Simulation summary

Compound  Space group  Method  Hill-averaged shear modulus G<sub>H</sub> [GPa]  Young's modulus E in the Hill approximation [GPa]  Isotropic Poisson ratio (VRH)  Aggregate compressional wave velocity V<sub>P</sub> [km/s]  Isotropic aggregate V<sub>S</sub> [km/s]  Debye temperature (elastic) [K]
orthorhombic Rh<sub>2</sub>CuZn<sub>3</sub>  Cmmm  SevenNet-l3i5 (machine-learned potential)  39.74  109.5  0.378  4.629  2.050  288.4